Relaxed structures from a DFT study of interstitial Si in Zn4SeS3 (P-43m)

They can include metastable forms and reference structures, such as a clean host or a free molecule. Learned potentials proposed many of the starting structures, and made any amorphous part.

A periodic cell (S18Se6SiZn24, charge +2), relaxed in r2SCAN with forces of up to 0.19 eV/Å left:
49
Lattice="-5.4591 -5.4591 5.4591 -5.4591 5.4591 5.4591 -5.4591 0 -10.9182" pbc="T T T"
Zn -6.933 1.392 -6.852
Se -5.515 0.014 -5.476
S -8.261 -2.715 -5.446
S -8.252 2.788 -5.427
Zn -9.795 -3.831 -3.99
Zn -6.89 -1.377 -4.045
Zn -9.583 1.385 -4.041
S -10.958 2.768 -2.769
S -5.496 -2.702 -2.747
S -8.24 0.01 -2.736
S -2.748 -0.026 -2.727
S -11.072 -2.607 -2.639
S -5.388 2.604 -2.628
Zn -12.318 1.467 -1.498
Zn -6.859 -4.006 -1.418
Zn -9.509 -1.391 -1.388
Zn -4.101 -1.388 -1.401
Zn -6.92 1.353 -1.355
Zn -9.596 4.054 -1.397
S -8.232 -2.75 -0.017
Se -10.936 0.019 0.022
Se -5.507 -0.032 0.006
Se -0.092 0.007 0.013
S -8.252 2.735 -0.038
Si -13.735 -0.065 0.198
Zn -9.506 -4.119 1.382
Zn -6.919 -1.405 1.393
Zn -1.52 -1.409 1.415
Zn -4.106 1.373 1.369
Zn -9.525 1.453 1.44
Zn -6.928 4.063 1.355
Zn -12.095 -1.588 1.518
S -5.517 -2.723 2.717
S -13.711 0.003 2.653
S -8.243 -0.009 2.716
S -2.791 0.012 2.745
S -5.573 2.667 2.658
Zn -4.252 4.014 3.877
Zn -6.94 -4.01 4.006
Zn -4.151 -1.382 4.028
Zn -9.519 -1.383 4.089
Zn -6.941 1.38 4.059
Se -10.984 -0.007 5.422
S -8.243 2.73 5.448
S -8.224 -2.739 5.474
Se -5.505 0.018 5.453
Zn -6.946 -1.349 6.816
Zn -9.622 1.436 6.809
S -8.274 0.03 8.156

A periodic cell (S18Se6SiZn24, charge +4), relaxed in r2SCAN with forces of up to 0.24 eV/Å left:
49
Lattice="-5.4591 -5.4591 5.4591 -5.4591 5.4591 5.4591 -5.4591 0 -10.9182" pbc="T T T"
Zn -7.004 1.304 -6.842
Se -5.53 0.021 -5.454
S -8.274 2.716 -5.514
Se -10.958 -5.396 -5.401
S -8.376 -2.859 -5.278
Si -9.711 -4.075 -4.056
Zn -9.575 1.411 -4.081
Zn -4.13 1.384 -3.985
Zn -6.888 -1.201 -3.934
S -10.947 -2.819 -2.814
S -5.513 -2.723 -2.726
S -2.762 0.01 -2.714
S -8.285 0.066 -2.683
S -10.973 2.748 -2.749
S -5.533 2.732 -2.705
Zn -12.255 1.217 -1.654
Zn -9.416 -1.524 -1.51
Zn -6.902 1.421 -1.358
Zn -3.961 -1.263 -1.241
Zn -9.717 3.917 -1.245
Zn -6.841 -3.908 -1.14
Se -10.895 -0.034 -0.046
Se -5.543 -0.006 0.01
S -8.201 2.784 0.004
S -8.302 -2.7 0.081
Zn -12.264 -1.632 1.244
Zn -6.9 -1.382 1.436
Zn -1.51 -1.422 1.439
Zn -12.217 1.338 1.399
Zn -9.333 1.405 1.423
Zn -4.17 1.427 1.393
Zn -6.883 4.094 1.436
S -13.852 0.155 2.631
S -5.509 -2.762 2.711
S -2.809 -0.004 2.7
S -8.203 -0.011 2.78
S -5.522 2.753 2.752
Zn -4.283 -1.268 3.901
Zn -6.961 -3.978 4.029
Zn -9.574 -1.387 4.047
Zn -4.112 4.056 4.021
Zn -6.878 1.411 4.07
S -8.291 -2.748 5.442
Se -10.969 -0.014 5.449
Se -5.502 -0.003 5.484
S -8.204 2.72 5.468
Zn -6.989 -1.392 6.736
Zn -9.572 1.41 6.819
S -8.271 -0.047 8.14

A periodic cell (S18Se6SiZn24), relaxed in r2SCAN with forces of up to 0.13 eV/Å left:
49
Lattice="-5.4591 -5.4591 5.4591 -5.4591 5.4591 5.4591 -5.4591 0 -10.9182" pbc="T T T"
Zn -6.954 1.261 -6.821
S -8.213 -2.976 -5.593
S -8.218 2.836 -5.646
Se -10.862 -0.086 -5.411
Se -5.498 -0.103 -5.431
Zn -9.743 1.718 -4.278
Zn -6.745 -1.793 -4.208
Zn -9.525 -4.184 -4.061
Zn -12.275 -1.529 -4.028
Zn -4.122 1.284 -3.976
S -7.883 1.194 -3.015
S -10.993 -2.947 -2.708
Si -8.207 -0.816 -2.75
S -2.755 -0.052 -2.658
S -11.042 2.78 -2.721
Zn -12.294 1.235 -1.498
Zn -4.075 -1.507 -1.43
Zn -9.534 4.01 -1.381
Zn -9.687 -1.652 -1.232
Zn -6.631 1.713 -1.151
Se -10.931 -0.059 0.035
Se -5.503 -0.092 -0.044
S -8.203 -2.922 0.089
S -8.21 2.765 0.129
Zn -12.321 -1.478 1.405
Zn -6.873 -1.521 1.386
Zn -1.492 -1.392 1.379
Zn -9.422 1.245 1.419
Zn -4.105 1.329 1.377
Zn -6.872 4.067 1.491
S -5.465 -2.813 2.723
S -13.652 -0.098 2.737
S -2.824 -0.068 2.728
S -10.82 2.504 2.746
S -5.471 2.667 2.715
S -10.739 -2.614 2.771
S -8.069 -0.074 2.752
Zn -6.868 -4.104 4.076
Zn -4.054 -1.517 4.054
Zn -9.393 -1.357 4.134
Zn -12.327 1.292 4.075
Zn -6.806 1.342 4.092
S -8.187 2.671 5.443
Se -5.488 5.385 5.436
S -8.176 -2.8 5.49
Se -10.923 -0.07 5.496
Zn -9.524 1.364 6.823
S -8.176 -0.065 8.067
Zn -9.56 -1.351 9.381

A periodic cell (S18Se6SiZn24, charge -2), relaxed in r2SCAN with forces of up to 0.11 eV/Å left:
49
Lattice="-5.4591 -5.4591 5.4591 -5.4591 5.4591 5.4591 -5.4591 0 -10.9182" pbc="T T T"
S -8.111 -0.212 -8.094
Zn -9.502 -1.509 -6.829
Zn -6.725 1.066 -6.529
Se -10.842 0.055 -5.494
S -8.201 -2.769 -5.379
S -8.172 2.574 -5.292
Se -5.358 -0.319 -5.15
Zn -9.65 -4.121 -4.07
Zn -12.203 4.077 -4.094
Zn -6.953 -1.546 -3.856
Zn -9.485 1.345 -3.895
S -12.788 -2.497 -2.957
S -2.647 -0.055 -2.779
S -5.464 2.695 -2.811
S -10.857 2.756 -2.69
S -8.15 -0.03 -2.573
Si -10.796 -3.111 -2.374
Zn -14.606 -1.515 -1.567
Zn -9.625 -1.438 -1.356
Zn -4.037 -1.345 -1.418
Zn -6.74 1.37 -1.358
Zn -12.315 1.511 -1.388
Zn -9.451 4.063 -1.367
Zn -6.907 -4.114 -1.337
Se -10.96 0.067 0.035
S -8.107 2.7 -0.001
S -8.124 -2.712 0.077
Se -5.274 0.085 0.069
Zn -9.461 -4.087 1.393
Zn -12.333 -1.432 1.383
Zn -6.804 -1.291 1.35
Zn -9.547 1.478 1.383
Zn -6.757 4.021 1.376
Zn -3.615 1.531 1.477
S -5.333 2.72 2.649
S -5.5 -2.654 2.695
S -13.604 -0.053 2.744
S -8.145 0.114 2.654
S -10.907 2.664 2.868
Zn -9.574 -1.315 3.81
Zn -6.759 -4.127 3.984
Zn -6.749 1.475 3.986
S -8.247 -2.694 5.015
Se -10.856 -0.005 5.431
S -8.109 2.793 5.368
Zn -7.259 -0.959 6.401
Zn -9.591 1.639 6.73
S -8.296 0.414 8.113
Se -10.791 -0.135 10.759

A periodic cell (S18Se6SiZn24, charge -1, atomic moments summing to 0.5 μB), relaxed in r2SCAN:
49
Lattice="-5.4591 -5.4591 5.4591 -5.4591 5.4591 5.4591 -5.4591 0 -10.9182" pbc="T T T"
S -8.186 -0.229 -8.129
Zn -9.532 -1.537 -6.799
Zn -6.958 1.127 -6.617
Se -10.853 0.025 -5.454
S -8.177 -2.77 -5.39
Se -5.385 -0.136 -5.327
S -8.231 2.618 -5.277
Zn -9.551 -4.204 -4.081
Zn -12.242 4.038 -4.09
Zn -6.887 -1.462 -3.954
Zn -9.514 1.342 -3.876
S -12.689 -2.603 -2.831
S -2.664 -0.048 -2.785
S -10.889 2.75 -2.682
S -8.129 -0.02 -2.611
Si -10.631 -3.008 -2.46
Zn -14.722 -1.47 -1.5
Zn -6.869 -4.068 -1.39
Zn -4.028 -1.361 -1.422
Zn -6.75 1.388 -1.373
Zn -12.318 1.467 -1.389
Zn -9.444 4.06 -1.4
Zn -9.514 -1.399 -1.276
Se -10.937 0.057 0.034
Se -5.307 0.064 0.041
S -8.115 2.722 -0.011
S -8.063 -2.7 0.084
Zn -9.426 -4.055 1.383
Zn -12.292 -1.45 1.375
Zn -6.782 -1.287 1.394
Zn -9.515 1.469 1.381
Zn -3.739 1.471 1.438
Zn -6.756 4.032 1.372
S -10.892 -2.764 2.656
S -5.495 -2.686 2.715
S -13.555 -0.072 2.733
S -8.144 0.101 2.679
S -5.331 2.719 2.669
S -10.891 2.718 2.789
Zn -9.565 -1.32 3.854
Zn -6.802 -4.11 3.998
Zn -6.747 1.447 4.011
S -8.249 -2.682 5.127
Se -5.393 5.35 5.336
Se -10.874 0.008 5.413
S -8.127 2.758 5.38
Zn -7.237 -1.023 6.479
Zn -9.592 1.586 6.753
S -8.297 0.316 8.121

A periodic cell (S18Se6SiZn24, charge +1, atomic moments summing to 0.6 μB), relaxed in r2SCAN with forces of up to 0.24 eV/Å left:
49
Lattice="-5.4591 -5.4591 5.4591 -5.4591 5.4591 5.4591 -5.4591 0 -10.9182" pbc="T T T"
Zn -6.983 1.26 -6.833
S -8.218 -2.919 -5.557
S -8.19 2.822 -5.593
Se -10.882 -0.077 -5.408
Se -5.485 -0.065 -5.439
Zn -6.614 -1.837 -4.301
Zn -9.754 1.717 -4.295
Zn -9.542 -4.188 -4.079
Zn -4.105 1.284 -3.951
S -7.978 0.983 -2.936
S -11.026 -2.934 -2.742
Si -8.222 -0.998 -2.712
S -2.742 -0.051 -2.664
S -11.013 2.792 -2.723
Zn -12.3 1.284 -1.504
Zn -4.042 -1.485 -1.405
Zn -9.521 4.041 -1.398
Zn -6.616 1.714 -1.16
Zn -9.793 -1.827 -1.138
Se -5.499 -0.083 -0.043
Se -10.888 -0.039 -0.025
S -8.181 -2.919 0.099
S -8.201 2.783 0.092
Zn -6.858 -1.489 1.408
Zn -12.308 -1.419 1.387
Zn -1.478 -1.383 1.376
Zn -9.4 1.267 1.394
Zn -4.107 1.338 1.38
Zn -6.853 4.066 1.483
S -5.462 -2.797 2.729
S -10.789 -2.626 2.737
S -13.645 -0.063 2.726
S -8.091 -0.056 2.745
S -2.823 -0.067 2.723
S -5.459 2.677 2.726
S -10.818 2.534 2.754
Zn -6.871 -4.084 4.072
Zn -4.077 -1.485 4.054
Zn -9.415 -1.37 4.108
Zn -12.307 1.277 4.083
Zn -6.808 1.35 4.086
Se -5.492 5.398 5.427
S -8.196 -2.797 5.477
Se -10.903 -0.068 5.491
S -8.175 2.672 5.451
Zn -9.521 1.379 6.833
Zn -6.873 -1.491 6.87
S -8.183 -0.039 8.105
Zn -9.546 -1.36 9.416

A periodic cell (S18Se6SiZn24, charge +3, atomic moments summing to 0.6 μB), relaxed in r2SCAN with forces of up to 0.19 eV/Å left:
49
Lattice="-5.4591 -5.4591 5.4591 -5.4591 5.4591 5.4591 -5.4591 0 -10.9182" pbc="T T T"
Zn -7.008 1.357 -6.824
Se -5.49 0.036 -5.489
S -8.285 2.718 -5.464
Se -10.964 -5.387 -5.398
S -8.243 -2.782 -5.442
Zn -9.582 1.386 -4.067
Si -9.728 -4.003 -3.982
Zn -6.887 -1.219 -4.03
Zn -4.095 1.377 -4.016
S -10.959 2.744 -2.757
S -11.117 -2.69 -2.728
S -5.52 -2.726 -2.736
S -8.264 0.024 -2.707
S -2.751 -0.004 -2.723
S -5.485 2.695 -2.71
Zn -12.342 1.342 -1.577
Zn -9.473 -1.51 -1.505
Zn -6.882 1.39 -1.385
Zn -3.993 -1.291 -1.288
Zn -9.656 3.937 -1.293
Zn -6.888 -4.023 -1.208
S -8.278 -2.714 0.033
Se -10.922 -0.041 -0.046
Se -5.525 -0.013 0.013
S -8.19 2.748 -0.006
Zn -12.311 -1.598 1.354
Zn -6.906 -1.392 1.417
Zn -1.496 -1.412 1.431
Zn -12.262 1.362 1.372
Zn -9.383 1.384 1.394
Zn -4.158 1.418 1.413
Zn -6.876 4.072 1.426
S -5.524 -2.755 2.714
S -13.663 -0.024 2.69
S -2.802 -0.003 2.719
S -8.216 -0.015 2.76
S -5.513 2.751 2.768
Zn -4.257 -1.296 3.928
Zn -6.955 -3.997 4.045
Zn -9.573 -1.397 4.054
Zn -6.884 1.396 4.068
Zn -4.104 4.066 4.056
S -8.289 -2.749 5.455
Se -10.947 -0.015 5.469
Se -5.513 -0.014 5.485
S -8.21 2.727 5.458
Zn -7.034 -1.35 6.773
Zn -9.575 1.428 6.832
S -8.293 0.002 8.171

A periodic cell (S18Se6SiZn24, charge +3, atomic moments summing to 0.6 μB), relaxed in r2SCAN:
49
Lattice="-5.4591 -5.4591 5.4591 -5.4591 5.4591 5.4591 -5.4591 0 -10.9182" pbc="T T T"
Zn -6.913 1.393 -6.879
Se -5.421 0.067 -5.503
S -8.219 2.707 -5.485
S -8.128 -2.779 -5.37
Se -10.912 -0.024 -5.434
Zn -9.798 -4.052 -4.051
Zn -6.861 -1.12 -4.058
Zn -9.534 1.401 -4.094
S -2.718 -0.005 -2.752
S -10.909 2.752 -2.773
S -10.99 -2.681 -2.7
S -8.228 0.063 -2.686
S -5.435 2.715 -2.7
Zn -12.306 1.36 -1.627
Zn -9.424 -1.509 -1.502
Zn -6.819 1.404 -1.383
Zn -9.638 3.912 -1.271
Zn -3.877 -1.258 -1.238
Zn -6.862 -4.06 -1.127
Se -10.914 -0.004 0
Se -5.471 -0.016 0
S -8.129 2.76 -0.005
S -8.219 -2.685 0.057
Zn -9.511 -4.057 1.446
Zn -12.296 -1.628 1.374
Zn -6.826 -1.392 1.433
Zn -1.419 -1.391 1.368
Si -12.308 1.388 1.39
Zn -9.279 1.366 1.383
Zn -4.068 1.41 1.383
Zn -6.806 4.062 1.447
S -5.455 -2.754 2.721
S -2.717 0 2.697
S -13.6 0.07 2.679
S -11.003 2.679 2.663
S -5.446 2.706 2.736
S -8.146 -0.018 2.769
Zn -4.209 -1.244 3.883
Zn -6.871 -4.046 4.047
Zn -4.069 4.044 4.038
Zn -9.49 -1.41 4.062
Zn -6.814 1.401 4.077
S -8.196 -2.754 5.442
Se -5.486 5.432 5.412
Se -10.877 -0.037 5.48
S -8.171 2.693 5.466
Zn -6.915 -1.403 6.811
Zn -9.52 1.406 6.856
S -8.222 -0.027 8.16

A periodic cell (S18Se6SiZn24, charge +3, atomic moments summing to 0.6 μB), relaxed in r2SCAN with forces of up to 0.12 eV/Å left:
49
Lattice="-5.4591 -5.4591 5.4591 -5.4591 5.4591 5.4591 -5.4591 0 -10.9182" pbc="T T T"
Zn -6.933 1.444 -6.955
S -8.378 -2.741 -5.696
Se -5.46 0.005 -5.485
S -8.242 2.749 -5.529
Zn -7.982 -0.314 -5.174
Zn -9.659 1.506 -4.166
Zn -9.637 -4.112 -4.092
Zn -6.306 -1.141 -3.491
S -10.981 -2.741 -2.793
S -8.233 0.004 -2.773
S -2.75 0.043 -2.774
S -10.967 2.738 -2.772
Zn -12.35 1.33 -1.546
Zn -9.501 4.032 -1.485
Zn -6.917 -4.097 -1.38
Zn -9.605 -1.443 -1.405
Zn -3.959 -1.391 -1.38
Zn -6.865 1.5 -1.416
Se -10.98 0.028 -0.07
Se -5.516 -0.035 -0.121
Se -0.064 -0.003 -0.071
S -8.21 -2.712 -0.04
S -8.229 2.751 -0.041
Zn -4.229 1.436 1.245
Zn -6.895 -1.353 1.333
Zn -9.505 1.356 1.3
Zn -9.513 -3.962 1.412
Zn -12.36 -1.356 1.354
Zn -6.909 4.08 1.368
S -2.882 -0.101 2.629
S -10.975 -2.689 2.672
S -13.696 0.042 2.672
S -8.244 -0.047 2.663
S -5.51 2.723 2.663
S -5.376 -2.596 2.753
S -10.782 2.588 2.837
Zn -6.968 1.418 3.88
Zn -6.906 -4.034 4.032
Zn -9.591 -1.375 4.034
Si -4.083 -1.316 4.035
Zn -4.133 4.068 3.972
Se -5.574 -0.069 5.327
S -8.263 -2.755 5.393
S -8.168 2.672 5.423
Se -10.963 0.005 5.463
Zn -6.857 3.999 6.746
Zn -6.985 -1.489 6.817
Zn -9.532 1.393 6.797
S -8.238 -0.031 8.1

A periodic cell (S18Se6SiZn24, charge +2), relaxed in r2SCAN:
49
Lattice="-5.4591 -5.4591 5.4591 -5.4591 5.4591 5.4591 -5.4591 0 -10.9182" pbc="T T T"
S -8.184 -0.026 -8.164
Zn -6.898 1.349 -6.818
Zn -9.509 3.966 -6.839
Se -5.437 -0.008 -5.472
S -8.121 -2.723 -5.405
Se -10.926 0.034 -5.389
S -8.156 2.717 -5.424
Se -10.92 5.402 -5.385
Si -10.924 -2.822 -4.995
Zn -8.974 -4.541 -4.264
Zn -6.758 -1.378 -3.978
Zn -9.461 1.406 -4
Zn -12.339 3.982 -3.969
S -11.017 -2.662 -2.737
S -2.727 -0.066 -2.749
S -8.139 -0.003 -2.717
S -5.363 2.647 -2.686
S -10.883 2.711 -2.693
S -13.78 0.138 -2.568
Zn -9.43 -1.383 -1.394
Zn -4.045 -1.43 -1.378
Zn -12.217 1.39 -1.355
Zn -6.816 1.38 -1.363
Zn -9.503 3.991 -1.324
S -8.165 -2.764 -0.023
Se -10.88 -0.058 0.012
Se -5.422 -0.026 0.013
S -8.155 2.68 0.03
Zn -9.475 -4.091 1.379
Zn -12.173 -1.52 1.433
Zn -6.895 -1.373 1.363
Zn -9.492 1.367 1.409
Zn -4.068 1.358 1.429
Zn -6.829 4.012 1.4
S -5.501 -2.712 2.704
S -8.168 -0.011 2.748
S -10.871 2.69 2.75
S -13.48 -0.167 2.848
S -5.436 2.698 2.752
Zn -6.897 -4.123 3.94
Zn -9.491 -1.396 4.046
Zn -4.087 -1.376 4.013
Zn -12.226 1.388 4.114
Zn -6.875 1.405 4.054
S -8.139 -2.738 5.532
Se -10.866 -0.05 5.497
S -8.168 2.718 5.486
Zn -9.562 1.446 6.84
Zn -7.096 -1.111 6.998

A periodic cell (S18Se6SiZn24, charge +2), relaxed in r2SCAN:
49
Lattice="-5.4591 -5.4591 5.4591 -5.4591 5.4591 5.4591 -5.4591 0 -10.9182" pbc="T T T"
S -8.192 0.001 -8.178
Zn -6.863 1.38 -6.863
S -8.185 -2.738 -5.464
Se -10.912 0.01 -5.456
Se -5.465 0.007 -5.463
S -8.184 2.777 -5.463
Zn -9.506 1.38 -4.062
Zn -6.826 -1.391 -4.033
Zn -9.661 -3.927 -3.946
S -10.844 2.821 -2.812
S -5.446 -2.716 -2.727
S -10.979 -2.648 -2.661
S -13.653 0.021 -2.706
S -8.183 0.004 -2.741
S -2.717 -0.018 -2.721
S -5.377 2.644 -2.648
Zn -12.165 1.546 -1.532
Zn -6.811 -4.017 -1.382
Zn -9.46 -1.399 -1.396
Zn -4.048 -1.401 -1.392
Zn -6.863 1.361 -1.364
Zn -9.507 4.083 -1.374
S -8.191 -2.743 -0.002
Si -13.636 -0.018 -0.012
Se -10.889 0.019 0.008
Se -5.458 -0.033 0.002
S -8.198 2.728 -0.025
Zn -9.481 -4.099 1.395
Zn -6.873 -1.4 1.394
Zn -1.457 -1.393 1.389
Zn -4.053 1.361 1.367
Zn -9.481 1.452 1.446
Zn -6.89 4.071 1.367
Zn -12.144 -1.51 1.56
S -5.541 2.642 2.647
S -5.472 -2.714 2.726
S -13.636 0.022 2.711
S -8.206 -0.017 2.719
Zn -4.242 3.939 3.915
Zn -6.9 -4.006 4.009
Zn -4.092 -1.391 4.034
Zn -9.488 -1.388 4.095
Zn -6.899 1.361 4.063
Se -5.492 -5.438 5.442
S -8.179 -2.731 5.483
Se -10.918 -0.007 5.46
S -8.187 2.715 5.462
Zn -6.866 -1.379 6.835
Zn -9.564 1.441 6.846

A periodic cell (S18Se6SiZn24, charge +1, atomic moments summing to 0.6 μB), relaxed in r2SCAN with forces of up to 0.18 eV/Å left:
49
Lattice="-5.4591 -5.4591 5.4591 -5.4591 5.4591 5.4591 -5.4591 0 -10.9182" pbc="T T T"
Si -7.483 -0.749 -7.634
Zn -9.54 -1.765 -6.664
Zn -6.766 1.996 -6.735
Se -5.78 -0.172 -5.817
S -8.147 -3.037 -5.318
S -8.211 2.918 -5.258
Zn -6.847 -1.57 -4.06
Zn -9.344 1.203 -4.143
Zn -12.068 3.691 -4.142
Zn -9.571 -4.238 -3.947
S -10.787 -2.626 -2.776
S -2.823 -0.023 -2.798
S -13.634 -0.081 -2.735
S -8.036 -0.086 -2.75
S -10.738 2.396 -2.745
S -5.461 2.685 -2.731
Zn -9.505 3.889 -1.466
Zn -6.806 -4.059 -1.386
Zn -4.01 -1.453 -1.375
Zn -9.41 -1.358 -1.393
Zn -12.265 1.232 -1.389
Zn -6.812 1.338 -1.377
S -8.159 -2.759 -0.005
Se -5.41 -0.058 0.022
Se -0.074 -0.047 0.028
S -8.173 2.68 -0.021
Se -10.848 -0.072 0.051
Zn -4.24 1.679 1.166
Zn -6.93 4.117 1.318
Zn -9.496 -3.984 1.406
Zn -6.81 -1.451 1.433
Zn -9.467 1.37 1.395
Zn -12.283 -1.304 1.546
S -5.431 -2.843 2.719
S -8.141 -0.033 2.688
S -10.849 2.688 2.732
S -5.583 2.859 2.686
S -13.659 -0.026 2.87
S -3.062 1.012 3.023
Zn -6.905 -4.138 4.008
Zn -9.495 -1.388 3.986
Zn -6.79 1.345 3.984
Zn -4.101 4.064 4.067
S -8.148 -2.689 5.346
Se -5.394 -0.082 5.391
Se -10.889 -0.031 5.42
S -8.14 2.621 5.43
Zn -6.835 -1.393 6.806
Zn -9.474 1.316 6.839

A periodic cell (S18Se6SiZn24, charge +1, atomic moments summing to 0.6 μB), relaxed in r2SCAN with forces of up to 0.13 eV/Å left:
49
Lattice="-5.4591 -5.4591 5.4591 -5.4591 5.4591 5.4591 -5.4591 0 -10.9182" pbc="T T T"
Zn -6.842 1.354 -6.897
S -8.176 -2.756 -5.561
Se -5.401 -0.039 -5.542
Se -10.903 -0.099 -5.441
S -8.061 2.683 -5.403
Zn -6.821 -1.457 -4.206
Zn -9.511 -4.018 -4.129
Zn -9.511 1.377 -4.131
Zn -12.301 -1.428 -4.014
S -8.186 -0.115 -2.889
S -10.946 2.705 -2.854
S -10.906 -2.77 -2.741
S -2.786 0.087 -2.606
Zn -6.786 1.205 -1.685
Zn -9.581 4.14 -1.656
Zn -6.885 -3.987 -1.562
Zn -9.512 -1.416 -1.468
Zn -12.284 1.396 -1.465
Zn -4.093 -1.458 -1.376
Zn -14.791 -1.34 -1.207
S -8.314 2.614 -0.409
S -8.156 -2.723 -0.085
Se -10.866 0.009 -0.08
Se -5.484 -0.034 -0.023
Si -6.244 3.17 0.16
Zn -9.443 -4.09 1.253
Zn -9.479 1.399 1.314
Zn -12.205 -1.388 1.357
Zn -6.865 -1.434 1.368
Zn -1.447 -1.407 1.352
Zn -4.118 1.443 1.385
Zn -6.651 4.143 2.259
S -10.817 -2.767 2.611
S -13.604 0.025 2.595
S -10.86 2.744 2.624
S -5.481 -2.738 2.715
S -8.15 0.031 2.663
S -2.744 0.007 2.672
S -5.236 2.606 3.136
Zn -9.46 -1.391 3.98
Zn -4.044 -1.397 3.998
Zn -6.85 -3.972 4.135
Zn -6.876 1.286 4.163
Se -10.965 0.069 5.33
Se -5.471 -5.45 5.458
S -8.208 -2.678 5.489
S -8.225 2.673 5.452
Zn -9.535 1.383 6.9
S -8.188 -0.015 8.182

A periodic cell (S18Se6SiZn24, charge -1, atomic moments summing to 0.4 μB), relaxed in r2SCAN with forces of up to 0.12 eV/Å left:
49
Lattice="-5.4591 -5.4591 5.4591 -5.4591 5.4591 5.4591 -5.4591 0 -10.9182" pbc="T T T"
Zn -6.824 -1.282 -9.471
S -8.16 0.052 -8.126
Zn -9.463 -1.396 -6.862
Zn -6.822 1.461 -6.846
Se -10.87 -5.41 -5.459
S -8.13 -2.699 -5.468
Se -5.447 0.067 -5.461
S -8.159 2.766 -5.467
Se -10.821 0.002 -5.424
Zn -9.47 -4.011 -4.085
Zn -12.243 -1.398 -4.059
Zn -6.948 -1.231 -4.082
Zn -9.514 1.486 -4.049
S -10.87 -2.723 -2.73
S -5.596 -2.471 -2.726
S -13.527 0.013 -2.738
S -8.294 0.041 -2.703
S -2.73 0.065 -2.722
S -5.641 2.574 -2.651
S -10.901 2.804 -2.72
Zn -9.476 -1.434 -1.351
Zn -14.893 -1.31 -1.393
Zn -4.067 -1.304 -1.371
Zn -12.232 1.412 -1.383
Zn -9.498 4.167 -1.434
Zn -7.015 1.342 -1.299
S -8.116 -2.958 -0.238
Se -10.86 0.027 0.021
S -8.224 2.861 -0.032
Se -5.483 0.044 0.089
Zn -6.545 -1.801 1.164
Zn -9.506 -3.957 1.41
Zn -12.234 -1.432 1.394
Zn -9.641 1.685 1.41
Zn -6.871 4.101 1.427
Zn -4.054 1.42 1.5
S -8.426 -1.347 2.265
S -13.613 -0.021 2.614
S -5.252 -2.86 2.74
S -5.374 2.857 2.76
Si -8.444 0.626 3.028
Zn -12.189 1.307 3.855
Zn -6.825 -4.022 4.04
Zn -9.611 -1.634 4.207
Zn -6.698 1.503 4.155
Se -10.887 -0.011 5.459
S -8.137 2.899 5.526
S -8.13 -2.795 5.559
Zn -9.338 1.354 6.776

A periodic cell (S18Se6SiZn24, charge -2), relaxed in r2SCAN:
49
Lattice="-5.4591 -5.4591 5.4591 -5.4591 5.4591 5.4591 -5.4591 0 -10.9182" pbc="T T T"
Zn -6.782 1.44 -7.038
S -8.022 2.777 -5.668
S -8.237 -2.585 -5.478
Se -5.392 0.102 -5.536
Se -10.833 0.194 -5.383
Zn -9.511 -4.078 -4.064
Zn -6.817 -1.285 -4.116
Zn -12.267 -1.242 -4.065
Zn -9.388 1.824 -3.938
S -10.871 -2.616 -2.821
S -8.085 0.144 -2.825
S -11.332 2.675 -2.757
S -5.463 -2.603 -2.717
S -2.687 0.105 -2.728
S -8.375 3.598 -2.536
Zn -9.336 -1.352 -1.572
Zn -6.949 1.806 -1.523
Zn -14.973 -1.397 -1.387
Zn -4.114 -1.238 -1.442
Zn -12.515 1.358 -1.316
Zn -9.926 3.609 -0.997
Se -10.621 0.198 -0.276
Se -5.507 0.204 -0.092
S -8.074 -2.611 -0.044
S -8.175 2.653 0.399
Zn -11.982 -1.241 1.061
Zn -9.363 -3.992 1.305
Zn -1.518 -1.335 1.338
Zn -6.818 -1.242 1.351
Zn -4.083 1.493 1.355
Zn -6.829 4.117 1.493
Zn -9.57 1.344 1.625
Si -13.296 0.159 2.359
S -10.696 -2.655 2.586
S -5.449 -2.601 2.72
S -2.769 0.092 2.659
S -8.14 -0.006 2.838
S -5.448 2.749 2.77
Zn -12.318 1.358 4.039
Zn -6.828 -3.963 4.05
Zn -9.495 -1.398 4.092
Zn -4.078 -1.238 4.077
Zn -6.853 1.453 4.115
Se -5.507 -5.438 5.416
S -8.286 2.807 5.383
S -8.124 -2.652 5.495
Se -10.886 0.012 5.513
Zn -9.534 1.481 6.862
S -8.277 0.016 8.177

A periodic cell (S18Se6SiZn24, charge +1, atomic moments summing to 0.6 μB), relaxed in r2SCAN with forces of up to 0.12 eV/Å left:
49
Lattice="-5.4591 -5.4591 5.4591 -5.4591 5.4591 5.4591 -5.4591 0 -10.9182" pbc="T T T"
Zn -9.555 -1.466 -6.792
Zn -6.972 1.288 -6.784
Zn -9.507 4.018 -6.838
S -7.837 -2.661 -5.62
Se -5.38 0.035 -5.49
Se -10.943 0.03 -5.42
S -8.193 2.713 -5.424
Se -10.962 5.382 -5.374
Si -10.729 -3.071 -4.619
Zn -8.758 -4.302 -4.275
Zn -6.701 -1.361 -4.037
Zn -9.479 1.374 -4.048
Zn -12.373 3.978 -3.976
S -8.152 -0.05 -2.761
S -10.828 2.729 -2.763
S -2.713 -0.038 -2.709
S -5.412 2.641 -2.714
S -11.235 -2.564 -2.536
Zn -12.128 1.33 -1.502
Zn -9.444 -1.409 -1.393
Zn -4.036 -1.409 -1.365
Zn -6.846 1.346 -1.385
Zn -9.488 4.025 -1.38
S -8.154 -2.76 -0.016
Se -10.853 -0.041 0.004
Se -5.459 -0.037 0.023
S -8.161 2.696 0.001
Zn -9.445 -4.083 1.412
Zn -12.188 -1.524 1.377
Zn -6.882 -1.4 1.414
Zn -9.484 1.383 1.404
Zn -4.108 1.368 1.441
Zn -6.856 4.032 1.412
S -10.856 2.712 2.744
S -5.514 -2.731 2.768
S -13.443 -0.136 2.797
S -2.787 -0.056 2.761
S -8.192 -0.016 2.751
S -5.463 2.726 2.767
Zn -9.56 -1.399 4.04
Zn -6.904 -4.068 4.086
Zn -12.218 1.404 4.101
Zn -6.88 1.405 4.066
S -8.289 -2.736 5.487
Se -10.9 -0.031 5.501
S -8.2 2.701 5.494
Zn -7.124 -1.204 6.837
Zn -9.596 1.451 6.877
S -8.294 0.104 8.271
